compound  system  theory  remark  E_opt (vertical), hole photoionization to the valence band from charge +1 [eV]
m-hafnium oxide  Cr substituting for Hf (Cr_Hf), M_tot = 1 μ_B at q = +1, M_tot = 2 μ_B at q = 0  HSE  the host also self-traps holes; such energies were too low in their lab check  1.99
monoclinic zirconia  Cr substituting for Zr (Cr_Zr), M_tot = 1 μ_B at q = +1, M_tot = 2 μ_B at q = 0  r²SCAN  the host also self-traps holes; such energies were too low in their lab check  1.72